Calculated properties

Compound  Symmetry  System  Functional  Mean transverse strain [%]
ZrTiSe2Te2  P3m1  ε_[11-20] = +1%, uniaxial  r2SCAN+D3(BJ)  -0.223
delafossite PdCoO2  R-3m  +1.5% uniaxial strain along [1-100]  r2SCAN  -0.366
ordered Mg0.5Hg0.5O  R-3m  ε_[1-100] = +1%, uniaxial  HSE06  -0.187
GdIr2Ga2  I4/mmm  -2% uniaxial strain along [001]  PBEsol  0.717